Computed values

trigonal Rh$_{3}$Cu$_{2}$Sb (P$\bar{3}$m1) / r²SCAN / electric field gradient (EFG) V$_{zz}$ at copper nuclei: 0.30 ×10²¹ V/m² / EFG asymmetry parameter η at the Cu site: 0.00 / magnitude of e²qQ/h at the Cu site: 1.61 MHz / maximum copper nuclear quadrupole resonance (NQR) frequency: 0.805 MHz / electric field gradient (EFG) V$_{zz}$ at antimony nuclei: 2.42 ×10²¹ V/m² / EFG asymmetry parameter η at the Sb site: 0.00
Ga2CrPuO8 (Cmmm) / r2SCAN+U / electric field gradient (EFG) V$_{zz}$ at gallium nuclei: -2.41 ×10²¹ V/m² / EFG asymmetry parameter η at the Ga site: 0.35 / magnitude of e²qQ/h at the Ga site: 9.94 MHz / maximum gallium nuclear quadrupole resonance (NQR) frequency: 5.08 MHz / electric field gradient (EFG) V$_{zz}$ at chromium nuclei: 6.27 ×10²¹ V/m² / EFG asymmetry parameter η at the Cr site: 0.99